Calculated properties

Calculations on Rh2NdB2C (space group No. 139) with DFT-r2SCAN yield an interband ε2 (3 eV) of 15 and an interband ε2 (5 eV) of 7.3. With DFT-r2SCAN, we obtain for SnAu8Ag2 (space group No. 12) an interband ε2 (3 eV) of 7.4 and an interband ε2 (5 eV) of 4.5. With DFT-r2SCAN, we obtain for MgIr3P2 (space group C2/m) an interband ε2 (0.5 eV) of 33, an interband ε2 (0.75 eV) of 24, an interband ε2 (1 eV) of 16, an interband ε2 (1.25 eV) of 20, an interband ε2 (1.5 eV) of 19 and an interband ε2 (2 eV) of 19. With DFT-r2SCAN, we obtain for Ga3Pt4HfY2 (space group No. 115) an interband ε2 (3 eV) of 9.6 and an interband ε2 (5 eV) of 8.9. With DFT-r2SCAN, we obtain for GaPtCa (space group No. 62) an interband ε2 (3 eV) of 12 and an interband ε2 (5 eV) of 6.1. With DFT-r2SCAN, we obtain for Ca2IrPd3As4 (space group P-4m2) an interband ε2 (3 eV) of 8.6 and an interband ε2 (5 eV) of 7.2. Calculations on SnTaHf2 (space group No. 123) with DFT-r2SCAN yield an interband ε2 (0.5 eV) of 32, an interband ε2 (0.75 eV) of 34, an interband ε2 (1 eV) of 27, an interband ε2 (1.25 eV) of 26, an interband ε2 (1.5 eV) of 28 and an interband ε2 (2 eV) of 19. Calculations on NiRb2Br6 (space group No. 225) with r²SCAN+U+rVV10 yield an interband ε2 (0.5 eV) of 19, an interband ε2 (0.75 eV) of 17, an interband ε2 (1 eV) of 5.6, an interband ε2 (1.25 eV) of 1.2, an interband ε2 (1.5 eV) of 0.74 and an interband ε2 (2 eV) of 0.69. With DFT-r2SCAN, we obtain for Rh5TiHf2 (space group No. 55) an interband ε2 (3 eV) of 19 and an interband ε2 (5 eV) of 15. With DFT-r2SCAN, we obtain for CdNi4Y (space group No. 216) an interband ε2 (0.5 eV) of 61, an interband ε2 (0.75 eV) of 72, an interband ε2 (1 eV) of 48, an interband ε2 (1.25 eV) of 41, an interband ε2 (1.5 eV) of 34 and an interband ε2 (2 eV) of 17. With DFT-r2SCAN, we obtain for Sr2PtCu3 (space group Pmm2) an interband ε2 (0.5 eV) of 39, an interband ε2 (0.75 eV) of 13, an interband ε2 (1 eV) of 11, an interband ε2 (1.25 eV) of 12, an interband ε2 (1.5 eV) of 13 and an interband ε2 (2 eV) of 11. With DFT-r2SCAN, we obtain for Sn2ZnTb (space group No. 129) an interband ε2 (0.5 eV) of 79, an interband ε2 (0.75 eV) of 32, an interband ε2 (1 eV) of 21, an interband ε2 (1.25 eV) of 16, an interband ε2 (1.5 eV) of 18 and an interband ε2 (2 eV) of 24. Calculations on Zn5Cu5Mg2 (space group No. 47) with DFT-r2SCAN yield an interband ε2 (0.5 eV) of 39, an interband ε2 (0.75 eV) of 47, an interband ε2 (1 eV) of 37, an interband ε2 (1.25 eV) of 26, an interband ε2 (1.5 eV) of 23 and an interband ε2 (2 eV) of 15. Calculations on Al2Zn3 (space group No. 70) with DFT-r2SCAN yield an interband ε2 (3 eV) of 11 and an interband ε2 (5 eV) of 1.5. Calculations on PtPd2CdO6 (space group No. 65) with DFT-r2SCAN yield an interband ε2 (0.5 eV) of 8.5, an interband ε2 (0.75 eV) of 10, an interband ε2 (1 eV) of 3.3, an interband ε2 (1.25 eV) of 17, an interband ε2 (1.5 eV) of 13 and an interband ε2 (2 eV) of 16. Calculations on Ag4Au4Al (space group I4/mmm) with DFT-r2SCAN yield an interband ε2 (0.5 eV) of 104, an interband ε2 (0.75 eV) of 49, an interband ε2 (1 eV) of 22, an interband ε2 (1.25 eV) of 13, an interband ε2 (1.5 eV) of 9.1 and an interband ε2 (2 eV) of 4.4. With DFT-r2SCAN, we obtain for Hf3Rh2PdGaAl2 (space group Amm2) an interband ε2 (3 eV) of 16 and an interband ε2 (5 eV) of 11. Calculations on HfScSe3 (space group No. 12) with DFT-r2SCAN yield an interband ε2 (3 eV) of 8.2 and an interband ε2 (5 eV) of 6.4. Calculations on SrAu2Sb2 (space group P4/nmm) with r²SCAN+rVV10 yield an interband ε2 (3 eV) of 13 and an interband ε2 (5 eV) of 6.0. Calculations on MoNi9In2 (space group P4/mmm) with DFT-r2SCAN yield an interband ε2 (3 eV) of 14 and an interband ε2 (5 eV) of 7.3. With DFT-r2SCAN, we obtain for Ni3FeP2 (space group No. 72) an interband ε2 (3 eV) of 13 and an interband ε2 (5 eV) of 7.3. With r²SCAN+rVV10, we obtain for CdEu3O (space group No. 221) an interband ε2 (3 eV) of 5.4 and an interband ε2 (5 eV) of 4.0. With DFT-r2SCAN, we obtain for Pd2Au (space group Immm) an interband ε2 (0.5 eV) of 53, an interband ε2 (0.75 eV) of 44, an interband ε2 (1 eV) of 35, an interband ε2 (1.25 eV) of 30, an interband ε2 (1.5 eV) of 25 and an interband ε2 (2 eV) of 18. Calculations on Mg2Sb (space group No. 129) with DFT-r2SCAN yield an interband ε2 (0.5 eV) of 12, an interband ε2 (0.75 eV) of 12, an interband ε2 (1 eV) of 16, an interband ε2 (1.25 eV) of 15, an interband ε2 (1.5 eV) of 10 and an interband ε2 (2 eV) of 14. With DFT-r2SCAN, we obtain for ZnRu5Si4 (space group No. 123) an interband ε2 (3 eV) of 14 and an interband ε2 (5 eV) of 7.3. With r²SCAN+rVV10, we obtain for Y4SbTe2S (space group No. 10) an interband ε2 (0.5 eV) of 31, an interband ε2 (0.75 eV) of 18, an interband ε2 (1 eV) of 15, an interband ε2 (1.25 eV) of 13, an interband ε2 (1.5 eV) of 9.4 and an interband ε2 (2 eV) of 6.5. With r²SCAN+rVV10, we obtain for La4Sb3Te (space group No. 139) an interband ε2 (0.5 eV) of 1.9, an interband ε2 (0.75 eV) of 0.47, an interband ε2 (1 eV) of 0.31, an interband ε2 (1.25 eV) of 1.9, an interband ε2 (1.5 eV) of 5.4 and an interband ε2 (2 eV) of 8.6. With DFT-r2SCAN, we obtain for GaAu12Mg3 (space group No. 123) an interband ε2 (3 eV) of 9.1 and an interband ε2 (5 eV) of 4.8. With DFT-r2SCAN, we obtain for Zn2Ga4Al (space group R-3m) an interband ε2 (0.5 eV) of 231, an interband ε2 (0.75 eV) of 144, an interband ε2 (1 eV) of 79, an interband ε2 (1.25 eV) of 49, an interband ε2 (1.5 eV) of 32 and an interband ε2 (2 eV) of 15. With DFT-r2SCAN, we obtain for HfZr3N (space group Cm) an interband ε2 (0.5 eV) of 61, an interband ε2 (0.75 eV) of 38, an interband ε2 (1 eV) of 35, an interband ε2 (1.25 eV) of 29, an interband ε2 (1.5 eV) of 27 and an interband ε2 (2 eV) of 23. With DFT-r2SCAN, we obtain for SrMnAs2 (space group P4/nmm) an interband ε2 (0.5 eV) of 27, an interband ε2 (0.75 eV) of 11, an interband ε2 (1 eV) of 4.8, an interband ε2 (1.25 eV) of 4.3, an interband ε2 (1.5 eV) of 3.9 and an interband ε2 (2 eV) of 5.4. With DFT-r2SCAN, we obtain for CuPdNi2Sc4 (space group No. 166) an interband ε2 (3 eV) of 8.4 and an interband ε2 (5 eV) of 9.0.